We ran DFT (r2SCAN) on PuCmFe4 (space group F-43m, #216) and found that its mass density is 12.01 g/cm^3, its formation energy with respect to competing phases is 36 meV atom⁻¹, its atomisation energy per atom is 4.25 eV per atom and its D(E_F) is 0.87 per eV per atom.

When LaAg3Sb2 (space group P2/c, #13) is calculated with r2SCAN+rVV10, the average volume per atom is 23 Å3/atom.

We ran DFT (r2SCAN) on HfZr2N4 (space group Pnma, #62) and found that its theoretical minimum direct band gap is 0.77 eV.

We ran DFT (r2SCAN) on Ba3Mg4Hg2Bi6 (space group C2/m) and found that its net magnetization is 0.0 Bohr magnetons per atom.